Simulation summary

Hf2RuZn in P4/mmm, (110) surface, 13.6 Å film; PBEsol; density of states within about 0.2 eV of the Fermi level 0.511 states/eV per atom
tetragonal MgAg₂GeS₄ in I4̄, Ga at the Ge position, 1 of 5 replaced; r2SCAN+rVV10; substitution energy -0.07 eV
orthorhombic Ta₂NbW₅ in Pmm2; r2SCAN+SOC; density of states within about 0.4 eV of the Fermi level 0.748 states/eV per atom
orthorhombic Ga₂Al₂PAs₃ in Amm2, Cd at the Al position (next to 2 As and 2 P), 1 of 8 replaced; WC (remark: doubtful: it includes the strain energy of another functional's geometry); substitution energy 1.54 eV
cubic Cs₃IrH₆ in Fm3̄m, (110) slab, t_film = 9.5 Å; HSE06; calculated smallest direct gap 2.517 eV
hexagonal Ag₃Ge in P6₃/mmc; r2SCAN; density of states within about 0.4 eV of the Fermi level 0.266 states/eV per atom
orthorhombic LaCrS₃ in Pnma, (010) slab, t_film = 5.7 Å; r2SCAN+rVV10; ionization energy 5.22 eV
tetragonal Cu₂ZnSnS₄ in I4̄, Si at the Zn position, 1 of 4 replaced; LDA (remark: doubtful: it includes the strain energy of another functional's geometry); substitution energy 2.10 eV
tetragonal V₅GaGe₂ in I4/mcm, (101) slab, t_film = 6.4 Å; PBEsol; work function 4.28 eV
SrMg2AuGa in I4mm; LDA (remark: doubtful: it includes the strain energy of another functional's geometry); formation energy -0.50 eV per atom
WCo5Pt6 in Cmmm, (010) surface, 5.7 Å film; r2SCAN+rVV10; magnetic moment 0.86 μB per atom
LiBa4Bi3O12 in Im-3m; MACE-MPA-0+D3(BJ) (machine-learned potential); volume 15.6 Å³ per atom